Computed values

r2SCAN gives CaCuGe (P-6m2) a reflectance at a wavelength of 450 nm of 53 %, a reflectance at a wavelength of 550 nm of 40 %, a reflectance at a wavelength of 633 nm of 55 % and a reflectance at a wavelength of 650 nm of 58 %.
r2SCAN gives CaPt4Si12 (Im-3) a reflectance at a wavelength of 450 nm of 43 %, a reflectance at a wavelength of 550 nm of 42 %, a reflectance at a wavelength of 633 nm of 51 % and a reflectance at a wavelength of 650 nm of 54 %.
r2SCAN predicts that Ca3Pd4Si2 (C2/m) has a reflectance at a wavelength of 450 nm of 47 %, a reflectance at a wavelength of 550 nm of 54 %, a reflectance at a wavelength of 633 nm of 65 % and a reflectance at a wavelength of 650 nm of 66 %.
r2SCAN+rVV10 gives Ba4RhCu2Zn (P-6m2) a reflectance at a wavelength of 450 nm of 49 %, a reflectance at a wavelength of 550 nm of 47 %, a reflectance at a wavelength of 633 nm of 55 % and a reflectance at a wavelength of 650 nm of 56 %.
r2SCAN gives MgRu2Si2 (P4/mbm) a reflectance at a wavelength of 450 nm of 48 %, a reflectance at a wavelength of 550 nm of 49 %, a reflectance at a wavelength of 633 nm of 47 % and a reflectance at a wavelength of 650 nm of 47 %.
r2SCAN predicts that Mg5Hf3 (P4/mmm) has a reflectance at a wavelength of 450 nm of 75 %, a reflectance at a wavelength of 550 nm of 77 %, a reflectance at a wavelength of 633 nm of 79 % and a reflectance at a wavelength of 650 nm of 80 %.
r2SCAN gives Sr2Rh7P6 (P-42_1m) a reflectance at a wavelength of 450 nm of 50 %, a reflectance at a wavelength of 550 nm of 51 %, a reflectance at a wavelength of 633 nm of 51 % and a reflectance at a wavelength of 650 nm of 51 %.
r2SCAN gives CuCoSe6 (P-1) a reflectance at a wavelength of 450 nm of 41 %, a reflectance at a wavelength of 550 nm of 42 %, a reflectance at a wavelength of 633 nm of 41 % and a reflectance at a wavelength of 650 nm of 41 %.
r2SCAN predicts that Ti2CoAl3 (P6_3/mmc) has a reflectance at a wavelength of 450 nm of 53 %, a reflectance at a wavelength of 550 nm of 56 %, a reflectance at a wavelength of 633 nm of 56 % and a reflectance at a wavelength of 650 nm of 57 %.
r2SCAN gives Sr3Au2In4 (C2/m) a reflectance at a wavelength of 450 nm of 52 %, a reflectance at a wavelength of 550 nm of 62 %, a reflectance at a wavelength of 633 nm of 61 % and a reflectance at a wavelength of 650 nm of 61 %.
r2SCAN gives B2 HfCo (Pm-3m) a reflectance at a wavelength of 450 nm of 48 %, a reflectance at a wavelength of 550 nm of 42 %, a reflectance at a wavelength of 633 nm of 41 % and a reflectance at a wavelength of 650 nm of 41 %.
r2SCAN predicts that Zr2B (R3m) has a reflectance at a wavelength of 450 nm of 51 %, a reflectance at a wavelength of 550 nm of 51 %, a reflectance at a wavelength of 633 nm of 59 % and a reflectance at a wavelength of 650 nm of 60 %.